Simulation summary

SrGd3Ti4O12 (Pm, no. 6) (double counting: following, bands: r2scan, kelvin: 600, wavelength: 5000) was studied in r2SCAN+DMFT at 600 K with no U on the anions, where its energy gap of the paramagnetic phase in the DMFT optical-response calculation equals 0.0 eV, its reflectance at a wavelength of 5000 nm from dynamical mean-field theory equals 82 %, its α(5000 nm) from DMFT equals 18.3 per μm, its DMFT optical spectral weight below 0.5 eV relative to band theory equals 58 %, its solar-weighted absorptance of a smooth, flat surface from dynamical mean-field theory equals 82 % and its light transmittance τv (metal film, thickness 10 nm, DMFT) equals 89 %.
Within r2SCAN, MoSi2-type FeAl2 (I4/mmm) is found to have a total magnetic moment per atom of 0.0 μ_B/atom.
CuZnS2 (I-42d, no. 122) was studied in r2SCAN, where its polarised reflectance contrast ΔR at 555 nm equals 2 points.
The (102) face of MgCdZn2P4 (P21, no. 4) was studied in r2SCAN, where its specific surface energy equals 0.7 J/m².
Within r2SCAN+U, rhombohedral CuScO2 (temperature: 300, grain: 20) is found to have a lattice thermal conductivity along the most conductive direction at 300 K (BTE, r2SCAN+U) of 32.39 W/m·K, a directionally averaged isotopically pure lattice thermal conductivity κ_lat at 300 K from the Boltzmann transport equation with r²SCAN+U of 24.96 W/m·K, a relative weight of four-phonon processes in the scattering of heat-conducting phonons at 300 K (r2SCAN+U Boltzmann transport) of 18.3 %, a Λ50 (r2SCAN+U phonon BTE, 300 K) of 60.7 nm, a lattice thermal conductivity along the a axis at 300 K from the Boltzmann transport equation with r2SCAN+U of 20.50 W/m·K and a lattice contribution to the thermal conductivity along b at 300 K (Peierls–Boltzmann equation, r2SCAN with a Hubbard U correction) of 20.50 W/m·K.
PdS2Cl6 (P-1, no. 2) was studied in HSE06 with spin-orbit coupling, where its valence-band-edge valley splitting calculated with HSE06 equals 0.000 meV, its Rashba contribution to the spin texture at the conduction band edge (HSE06) equals 0.00 % and its Rashba character of the spin texture around the valence band maximum in HSE06 equals 0.00 %.
Ag2Ge2Sb2Se5S (Pc, no. 7) was studied in r2SCAN, where its total magnetic moment per atom equals 0.0 μ_B/atom.
NiTcO3 (R-3, no. 148) was studied in r2SCAN+U (remark: the magnetic order is undecided), where its total magnetic moment per atom equals 0.0 μ_B/atom.
The (10-13) face of SnTe (P63mc, no. 186) was studied in r2SCAN+rVV10, where its specific surface energy equals 0.4 J/m².
Within r2SCAN+U, NiScO3 (R3, no. 146) is found to have a maximum on-site magnetic moment of 1.57 μ_B, a volume magnetization μ0M of 0.23 T and an E(lowest non-FM order) − E(FM) of 12.1 meV per magnetic atom.
Ni4GeSi7 (P-43m, no. 215) was studied in r2SCAN, where its mass density equals 5.25 g/cc, its energy relative to competing phases equals 37 meV atom⁻¹, its energy of cohesion equals 4.90 eV/atom and its electronic density of states at the Fermi level N(EF) equals 0.29 per eV per atom.
Within r2SCAN+D4, HfTe (P4/nmm, no. 129) is found to have a max. eigenvalue of the ωp tensor of 2.78 eV, a ρλ product of 27.5 10⁻¹⁶ Ω m², a (ρλ)_min (best transport axis) of 23.4 10⁻¹⁶ Ω m² and a ρλ figure of merit along the least favorable axis of 41.9 10⁻¹⁶ Ω m².
Ni2RhIr2 (C2/m, no. 12) was studied in PBEsol, Reuss's bound at 300 K, where its Reuss-averaged bulk modulus at 300 K (PBEsol) equals 293.3 GPa.
Sc4SbTe3 (I4/mmm, no. 139) was studied in r2SCAN+rVV10, where its mass density equals 5.65 g/cc, its energy relative to competing phases equals 50 meV atom⁻¹, its energy of cohesion equals 4.67 eV/atom and its electronic density of states at the Fermi level N(EF) equals 0.58 per eV per atom.
The (310) face of Mg4MnTe4S (I-4, no. 82) was studied in r2SCAN+rVV10, where its specific surface energy equals 0.6 J/m².
KPd2Te2 (I4/mmm) was studied in PBEsol, where its total magnetic moment per atom equals 0.0 μ_B/atom.